r2SCAN+rVV10 run on TiO2 (rutile), (100) film at -0.5% biaxial strain, space group Pnnm (remark: not checked against measurements) finished: deformation energy vs. the unstressed lattice = 1.6 meV per formula unit, average in-plane normal stress (positive in tension) = -1.7 GPa